Computed values

B2GP-PLYP-D3(BJ)//ωB97X-D3(BJ) gives the gas-phase dissociative electron attachment e⁻ + Si(OMe)3(StBu) → Si(OMe)3 + StBu⁻ (remark: not checked against measurements) a minimum energy thermochemically required for the reaction at 0 K of 2.06 eV.
PBE0-D3(BJ)//ωB97X-D3(BJ) predicts that the gas-phase ion-pair formation e⁻ + Mo(allyl)2 → Mo(allyl)⁺ + allyl⁻ + e⁻ (remark: not checked against measurements; a ground state's spin is unsure) has a minimum energy thermochemically required for the reaction at 0 K of 8.74 eV.
r²SCAN-D4//ωB97X-D3(BJ) predicts that the gas-phase dissociative ionization e⁻ + B(OEt)3 → B(OEt)2 + OEt⁺ (rearranged) + 2 e⁻ (remark: not checked against measurements) has a minimum energy thermochemically required for the reaction at 0 K of 11.83 eV.
B2GP-PLYP-D3(BJ)//ωB97X-D3(BJ) predicts that the electron-induced dipolar dissociation of gaseous WSCl4 into Cl⁻ and WSCl3⁺ (remark: not checked against measurements) has a minimum energy thermochemically required for the reaction at 0 K of 7.05 eV.
CCSD(T)//ωB97X-D3(BJ) gives the gas-phase ion-pair formation e⁻ + MgH(vinyl) → Mg(vinyl)⁺ + H⁻ + e⁻ (remark: not checked against measurements) a minimum energy thermochemically required for the reaction at 0 K of 8.95 eV.
B2GP-PLYP-D3(BJ)//ωB97X-D3(BJ) gives the reaction SiH(NH2)3(g) + e⁻ → Si(NH2)3(g) + H⁻(g) (remark: not checked against measurements) a minimum energy thermochemically required for the reaction at 0 K of 3.46 eV.
r²SCAN-D4//ωB97X-D3(BJ) predicts that the gas-phase dissociative electron attachment e⁻ + Al(iBu)Cl2 → AlCl2⁻ + iBu (remark: not checked against measurements) has a minimum energy thermochemically required for the reaction at 0 K of 1.03 eV.
PBE0-D3(BJ)//ωB97X-D3(BJ) predicts that gas-phase negative ion formation via e⁻ + InCl3 → InCl2⁻ + Cl (remark: not checked against measurements) has a minimum energy thermochemically required for the reaction at 0 K of 0.38 eV.
r²SCAN-D4//ωB97X-D3(BJ) predicts that the gas-phase ion-pair formation e⁻ + InH3(PMe3) → InH2(PMe3)⁺ + H⁻ + e⁻ (remark: not checked against measurements) has a minimum energy thermochemically required for the reaction at 0 K of 7.66 eV.
ωB97M-V//ωB97X-D3(BJ) predicts that the ionizing electron–Ni(CO)3(PH3) collision in the gas phase that yields the Ni(CO)2(PH3) cation, a neutral CO fragment and 2 free electrons (remark: not checked against measurements; far from the other functionals; the double hybrid and the other functionals disagree) has a minimum energy thermochemically required for the reaction at 0 K of 7.94 eV.
ωB97M-V//ωB97X-D3(BJ) gives the electron-induced ion-pair dissociation of gaseous C2F5COF into CF3⁺ and CF2CFO⁻ (parent molecule: pentafluoropropionyl fluoride) (remark: not checked against measurements) a minimum energy thermochemically required for the reaction at 0 K of 10.49 eV.
ωB97M-V//ωB97X-D3(BJ) gives the gas-phase dissociative ionization e⁻ + SiMe3(CH2Ph) → SiMe3 + CH2Ph⁺ + 2 e⁻ (remark: not checked against measurements) a minimum energy thermochemically required for the reaction at 0 K of 10.71 eV.